[WC] Ru2CoCuAl2 (space group #123), (110) slab, film 8.2 angstroms in thickness (remark: doubtful: it includes the strain energy of another functional's geometry): surface energy σ = 2.23 J/m^2
[GGA-PBEsol] perite (PbBiO2Cl), (110) slab, film 15.3 angstroms in thickness: surface energy σ = 0.43 J/m^2
[r²SCAN] RuCoCu (space group P-3m1), (10-10) surface, 6.7 Å film (remark: doubtful: it includes the strain energy of another functional's geometry): surface energy σ = 2.30 J/m^2
[GGA-PBEsol] WAlO4 (space group Cmmm), (010) surface, 10.0 Å film: surface energy σ = 0.90 J/m^2
[GGA-PBEsol] MgTiIrGa (space group F-43m), (110) surface, 6.6 Å film: surface energy σ = 1.76 J/m^2
[optB88-vdW] ceria (CeO2) (space group Fm-3m), (111) surface, 15.6 Å film (remark: doubtful: it includes the strain energy of another functional's geometry): surface energy σ = 0.86 J/m^2; vs experiment: CeO2 (Fm-3m): mean surface energy = 1.16 J/m² (surface enthalpy, anhydrous surface, averaged over facets, calorimetry on nanoparticles)
[r²SCAN] Sc2RuGeSi (space group #12), (010) slab, film 4.0 angstroms in thickness: surface energy σ = 1.99 J/m^2
[PET-OMat-S (machine-learned potential)] Ti4Fe5Ga (space group #123), (110) slab, film 4.1 angstroms in thickness: surface energy σ = 2.10 J/m^2